Computed values

We ran DFT (PBE) on ZnHgCdTe3 [P3m1, no. 156] (+0.8% uniaxial strain along [11-20]) and found that its total energy per atom referenced to zero strain is 0.201 meV per atom and its uniaxial stress (tension positive) is 0.290 GPa.

We ran PET-MAD-S 1.6 (machine-learned potential) on ZrAl4C4 [P-3m1, no. 164] (+2% uniaxial strain along [1-100], other dimensions held) and found that its total energy per atom referenced to zero strain is 4.922 meV per atom and its uniaxial stress (tension positive) is 6.576 GPa.

When beta-AlGaO3 [C2/m, no. 12] (+3.6% biaxial strain in the (010) plane, other dimensions held) is calculated with MACE-MPA-0+D3(BJ) (machine-learned potential), the total energy per atom referenced to zero strain is 32.00 meV per atom and the mean in-plane stress (negative in compression) is 12.87 GPa.

When Ga3N2P [P3m1, no. 156] (-1% biaxial strain in the (0001) plane) is calculated with PET-OMAD-S (machine-learned potential), the total energy per atom referenced to zero strain is 2.175 meV per atom and the mean in-plane stress (negative in compression) is -2.517 GPa.

We ran DFT (PBE) on wurtzite mercuric telluride (+1.2% biaxial strain in the (11-20) plane) and found that its total energy per atom referenced to zero strain is 1.728 meV per atom and its mean in-plane stress (negative in compression) is 0.645 GPa.

We ran EAM (force field) on ordered W0.5Mo0.5 [Cmme, no. 67] (+2% biaxial strain in the (010) plane) and found that its total energy per atom referenced to zero strain is 18.77 meV per atom and its mean in-plane stress (negative in compression) is 9.157 GPa.

When Al3Ga2Sc2N7 [Cm, no. 8] (-2.4% biaxial strain in the (001) plane) is calculated with PET-OMAD-S+D3(BJ) (machine-learned potential), the total energy per atom referenced to zero strain is 18.14 meV per atom and the mean in-plane stress (negative in compression) is -13.57 GPa.

When K4PtNiH4 [P4/mmm] (-3% uniaxial strain along [110]) is calculated with DFT (PBE), the total energy per atom referenced to zero strain is 2.171 meV per atom and the uniaxial stress (tension positive) is -1.165 GPa.